Computed values

| compound | space group | method | remark | energy of mixing from CaAg2Ge2 and CaMn2Ge2 in the I4/mmm structure [meV/atom] |
|---|---|---|---|---|
| calcium manganese silver germanide CaMnAgGe<sub>2</sub> | F222 | DFT-LDA | doubtful: it includes the strain energy of another functional's geometry | -8.089 |